DFT results

tetragonal Nb₂Ni₂GeSi (P4mm), Mo-on-Nb substitution (next to 4 Ge, 4 Nb, 4 Ni and 1 Si), 1/8 substitution; DFT-PBEsol; ΔE_sub 0.75 eV
orthorhombic Cs₂GeAs₂ (Ibam), Se-on-As substitution, 1/12 substitution; DFT (r2SCAN); ΔE_sub -0.45 eV
Mg2Si (Fm-3m), Cl substituting for Si, 1 in 16; DFT-PBEsol (remark: doubtful); ΔE_sub -0.29 eV
orthorhombic MgVO₃ (Cmcm), Sb-on-vanadium substitution, 1/6 substitution; DFT-PBEsol; ΔE_sub 4.56 eV